DFT results

According to r²SCAN, TaPtSi (P-62m) has an absorption cross section per unit volume of a small sphere in water from 400 to 700 nm of 12 μm²/μm³ and an absorption cross section per unit volume of a small sphere in water from 700 to 1350 nm of 4.6 μm²/μm³.

At the r²SCAN level, La2TiPt4Si3 (P-4m2) shows an absorptive part of the interband relative permittivity at 3 eV of 13 and an absorptive part of the interband relative permittivity at 5 eV of 9.7.

At the r²SCAN level, SrAsF5 (Pbcm) shows a shortest As–F bond length of 1.80 Å and a shortest Sr–F bond length of 2.49 Å.

According to r²SCAN, La8CoNiPt2 (P2/m) has an electric field gradient Vzz at Co of 5.02 ×10²¹ V/m², an EFG asymmetry parameter η at the Co site of 0.77, a Co NQCC (absolute value) of 50.9 MHz, a Co NQR frequency ν_NQR (highest line) of 10.2 MHz, an electric field gradient Vzz at Ni of 4.36 ×10²¹ V/m² and an EFG asymmetry parameter η at the Ni site of 0.69.

According to r²SCAN, Y5Pd2In4 (Pbam) has a mean Y Bader volume of 17.2 Å3, a mean Pd Bader volume of 26.5 Å3 and a mean In Bader volume of 32.3 Å3.

At the r2SCAN+rVV10 level, NiMn2Se3 (P21/m) shows a mean atomic volume of 19 Å3/atom.

According to r²SCAN, CuHg2BS4 (I-4) has an energy separation ΔE to the next valence band of 0.00 eV.

According to r2SCAN+rVV10, Ac3SnN (Pm-3m) has an optical dielectric constant (real part, 633 nm) of 0.55 and an absorptive part ε2 of the complex permittivity for 633 nm light of 18.